Computed values

DFT (r2SCAN) run on rhombohedral Zr₃TlB₅ [R3̄m, no. 166], (0001)-oriented surface finished: surface energy = 0.4 J/m²
DFT (r2SCAN) run on orthorhombic KY₄Ge₅ [Cmcm, no. 63], (010)-oriented surface finished: surface energy = 0.1 J/m²
r2SCAN+rVV10 run on trigonal Ga₅AlSb₅As [P3m1, no. 156], (112̄1)-oriented surface finished: surface energy = 0.7 J/m²
r2SCAN+rVV10 run on TlInCl2 [Fm-3m], (100) surface (remark: perhaps lowered by a distortion) finished: surface energy = 0.3 J/m²
DFT (r2SCAN) run on hexagonal K₄Mo₁₄N₂₁ [P6̄, no. 174], (0001)-oriented surface finished: surface energy = 0.7 J/m²
DFT (r2SCAN) run on monoclinic TiV₄₇Ga₁₅BC₁₆ [Pm, no. 6], (101̄)-oriented surface finished: surface energy = 2.3 J/m²
r2SCAN+U+rVV10 run on triclinic PdV₂O₆ [P1̄, no. 2], (111̄)-oriented surface finished: surface energy = 0.8 J/m²
DFT (r2SCAN) run on monoclinic Mg₂TlSn₂As₅ [C2, no. 5], (011)-oriented surface finished: surface energy = 0.6 J/m²